| Crystal | Symmetry | Method | Shear modulus [GPa] | Young modulus [GPa] |
|---|---|---|---|---|
| K₂Mn₂VO₄(AsO₄) | R3, #146 | r2SCAN+U | 25 | 66 |
| intermetallic Sc₇HfIr₁₆Al₈ | Fm3̄m, #225 | DFT (r2SCAN) | 99 | 258 |